First-principles data

Task: estimate the ωB97M-V/C-PCM//B3LYP-D4 result for hydrolytic cleavage of the yttrium–oxygen bond of the Y$_2$O$_3$ model compound YCl$_2$(H$_2$O)-OY(OH)$_2$(H$_2$O) by H2O in an aqueous medium (3 further explicit waters, in pure water, hydrolysis) (remark: this method missed its lab check; the change with temperature is unreliable; the metal has fewer neighbors than in many solids, so may react far more easily than its film; the metal may hold too few waters; ωB97M-V's barriers on metals are below measured ones; forms with a further bridge, which can be much lower, were left out).
Answer: common logarithm of the transition-state theory (TST) rate per bond per second in pure water at 80 °C 7.5 and common logarithm of the transition-state theory (TST) rate per bond per second in pure water at 160 °C 8.7

Q: What does DLPNO-CCSD(T)/CBS//B3LYP-D4 plus ωB97M-V/SMD solvation give for Si–C bond cleavage in the SiC or SiCO cluster model Si(OH)$_3$-CH$_2$SiH$_3$ by OH⁻ in aqueous solution (2 further explicit waters, etchant at 1 mol/L, associative path) (remark: this method missed its lab check; the change with temperature is unreliable)?
A: The log10 of the Eyring rate constant per bond (s⁻¹) at 80 °C and 1 M etchant is -1.6.

Q: What does LC-ωPBE-D3(BJ)/SMD//B3LYP-D4 give for the Si–Si bond-breaking reaction of SiH$_2$(SiH$_3$)-SiH$_3$, a cluster model for silicon, with HF plus HCl in water (3 further explicit waters, etchant at 1 mol/L, its parts already together, direct path with no adduct) (remark: this method missed its lab check; the change with temperature is unreliable)?
A: The log10 k (Eyring, per bond, k in s⁻¹, 80 °C, 1 M preassociated etchant) is -9.9.

Task: estimate the PBE0-D3(BJ)/SMD//B3LYP-D4 result for the aqueous cleavage of the Si-N bond of Si(NH2)2(OH)-NH2 (a cluster model of silicon nitride) by water (helped by H3PO4) (3 further explicit waters, etchant at 1 mol/L, associative path) (remark: this method missed its lab check; the change with temperature is unreliable; ωB97M-V's Si-N barriers are far below those from measured etch rates).
Answer: log10 of the Eyring rate constant per bond (s⁻¹) at 80 °C and 1 M etchant 7.7 and log10 of the Eyring rate constant per bond (s⁻¹) at 160 °C and 1 M etchant 8.8

Q: What does LC-ωPBE-D3(BJ)/SMD//B3LYP-D4 give for the aqueous-phase scission of the Si-O linkage by HF with H$_3$O⁺ in the Si(OSiH$_3$)$_2$(CH$_3$)-OSiH$_3$ cluster representing a low-κ organosilicate dielectric (3 further explicit waters, etchant at 1 mol/L, its parts already together, direct path with no adduct) (remark: this method missed its lab check; the change with temperature is unreliable)?
A: The log10 k (Eyring, per bond, k in s⁻¹, 80 °C, 1 M preassociated etchant) is -1.7.

Task: estimate the r²SCAN-D4/SMD//B3LYP-D4 result for the aqueous cleavage of the Si-N bond of SiH-NH at a corner of the cage Si4(NH)6, whose other corners bear H (a cluster model of silicon nitride) by water (helped by H3PO4) (3 further explicit waters, etchant at 1 mol/L, associative path) (remark: this method missed its lab check; the change with temperature is unreliable; rough, as its top isn't a saddle; ωB97M-V's Si-N barriers are far below those from measured etch rates).
Answer: log10 of the Eyring rate constant per bond (s⁻¹) at 80 °C and 1 M etchant 9.9 and log10 of the Eyring rate constant per bond (s⁻¹) at 160 °C and 1 M etchant 8.8

Task: estimate the PBE0-D3(BJ)/SMD//B3LYP-D4 result for the aqueous cleavage of the W-O bond of WO2(OH)-OWO2OH (a cluster model of WO3) by HO2⁻ (keeping its O-O bond) (3 further explicit waters, etchant at 1 mol/L, a path on which the metal first binds the new group) (remark: this method missed its lab check; the change with temperature is unreliable; rough, as its top isn't a saddle; the metal has fewer neighbors than in many solids, so may react far more easily than its film; the metal may hold too few waters; ωB97M-V's barriers on metals are below measured ones; forms with a further bridge, which can be much lower, were left out).
Answer: log10 of the Eyring rate constant per bond (s⁻¹) at 80 °C and 1 M etchant 7.1

Task: estimate the ωB97M-V/C-PCM//B3LYP-D4 result for the aqueous Zr(OH)$_3$-OZr(OH)$_3$ + H$_2$PO$_4$⁻ reaction (Zr–O cleavage, ZrO$_2$ cluster model) (3 further explicit waters, etchant at 1 mol/L, a path on which the metal first binds the new group) (remark: this method missed its lab check; the change with temperature is unreliable; the metal has fewer neighbors than in many solids, so may react far more easily than its film; the metal may hold too few waters; ωB97M-V's barriers on metals are below measured ones; forms with a further bridge, which can be much lower, were left out).
Answer: log10 of the Eyring rate constant per bond (s⁻¹) at 80 °C and 1 M etchant 2.0 and log10 of the Eyring rate constant per bond (s⁻¹) at 160 °C and 1 M etchant 4.0

Q: What does r²SCAN-D4/SMD//B3LYP-D4 give for Si–Si bond cleavage in the silicon cluster model SiH(SiH$_3$)$_2$-SiH$_3$ by two HF molecules in aqueous solution (3 further explicit waters, etchant at 1 mol/L, its parts already together, associative path) (remark: this method missed its lab check; the change with temperature is unreliable)?
A: The log10 k (Eyring, per bond, k in s⁻¹, 80 °C, 1 M preassociated etchant) is -8.2.

Task: estimate the r²SCAN-D4/SMD//B3LYP-D4 result for the aqueous cleavage of the Si-Cl bond of Si(OSiH3)3-Cl (a cluster model of SiO2 with leftover Cl) by HF (3 further explicit waters, etchant at 1 mol/L, direct path with no adduct) (remark: this method missed its lab check; the change with temperature is unreliable).
Answer: log10 of the Eyring rate constant per bond (s⁻¹) at 80 °C and 1 M etchant 3.8

Task: estimate the r²SCAN-D4/SMD//B3LYP-D4 result for HF$_2$⁻-mediated Si–O bond breaking with NH$_4$⁺ participation in the SiO$_2$ model compound SiF$_3$-OSi(OH)$_3$ in water (3 further explicit waters, etchant at 1 mol/L, its parts already together, associative path) (remark: this method missed its lab check; the change with temperature is unreliable).
Answer: log10 k (Eyring, per bond, k in s⁻¹, 80 °C, 1 M preassociated etchant) 9.7

Task: estimate the DLPNO-CCSD(T)/CBS//B3LYP-D4 plus ωB97M-V/SMD solvation result for the aqueous cleavage of the Si-Cl bond of SiH(SiH3)2-Cl (a cluster model of silicon after a halogen's etch) by water (helped by HF) (3 further explicit waters, etchant at 1 mol/L, associative path) (remark: this method missed its lab check; the change with temperature is unreliable; rough, as its top isn't a saddle).
Answer: log10 of the Eyring rate constant per bond (s⁻¹) at 80 °C and 1 M etchant 4.0